## Ga2Al6N4Sb3As (Cm), +4.5% [010] uniaxial strain
HSE06 results
DOS within ~0.4 eV of E_F: 0.120 states/eV per atom

## SrRhO6I (P312)
CAM-B3LYP results
computed lowest direct band-gap energy E_dir: 7.183 eV